Simulation summary

Compound & Space group & Case & Method & Remark & Result \\
\hline
Al2 Au2 Cu3 & - & slab cut parallel to the (001) plane, thickness ≈ 13 Å, indices referred to the ordered cell, In substituted for the outermost Al & PBEsol & - & mean distance to the nearest neighbour 2.607 Å; height between the outermost atoms 12.04 Å; distance from a replaced site to the nearest atom of the rest of the film 2.779 Å \\
S1 Sb4 Sc5 & I4/mmm & (100) face, thickness t = 8.1 Å & r2SCAN & - & surface energy 1.03 J/m² \\
Be1 Hg5 Te6 & Cm & (010) face, thickness t = 6.7 Å & r2SCAN & - & electron affinity 3.91 eV \\
Fe1 Ta1 V1 & P4/nbm & - & r2SCAN & - & formation energy 0.15 eV per atom \\
Al6 Co1 Rh2 Ru3 & Immm & neutral V_Rh center, relative to the pure elements, supercell of 24 atoms & PBEsol & - & formation energy 2.92 eV \\
MgYPd4Sn2 & R-3m & (11-20) surface, 6.9 Å film & HSE06 & doubtful: it includes the strain energy of another functional's geometry & surface energy 1.06 J/m² \\
Al2 Ge1 O4 & Ama2 & neutral V_O center (site 3 of 3), 42-atom supercell & r2SCAN & - & calculated widest gap near the Fermi level 3.260 eV; calculated gap between filled and empty levels 3.260 eV \\
I6 Mg2 Mn1 & P-31m & - & SCAN+rVV10 & - & formation energy -1.28 eV per atom \\
Ba1 P1 Ru1 Zn1 & - & slab cut parallel to the (100) plane, ≈8-Å-thick layer, indices in the ordered crystal's lattice basis & TASK & - & calculated band gap 0.00 eV \\
ZnInPS & R3m & Cd substituting for Zn, 1 in 7 & PBEsol+D3(BJ) & doubtful: it includes the strain energy of another functional's geometry & substitution energy 0.14 eV \\
Co4 Fe1 Pt5 & Pmmm & - & EAM (force field) & - & volume 12.9 Å³ per atom \\
ordered Mg0.75Zn0.25Ge0.5Si0.5O3 & P1 & - & MACE-MPA-0+D3(BJ) (machine-learned potential) & - & volume 10.7 Å³ per atom \\
Fe1 O3 Rb3 & C2/m & Sn_Fe center, 1 in every 6 substituted & PBEsol+DMFT & - & largest lasting moment of a d shell in the paramagnet 4.651 μB; largest instantaneous moment of a d shell 4.684 μB \\
Au1 In8 Ni3 & Ibam & - & HSE06 & - & volume 19.4 Å³ per atom \\
Cu1 H2 K1 & I-42d & - & r2SCAN & - & elastic constant C33 48.48 GPa; elastic constant C44 16.86 GPa; Poisson's ratio (Hill average) 0.293; longitudinal speed of sound in a polycrystal 4.314 km/s; transverse speed of sound in a polycrystal 2.335 km/s; elastic Debye temperature 327.2 K \\
Cl4 Cs2 F2 Se1 & I4/mmm & - & DD-r2SCANH & - & calculated widest gap near the Fermi level 5.278 eV; calculated gap between filled and empty levels 5.278 eV \\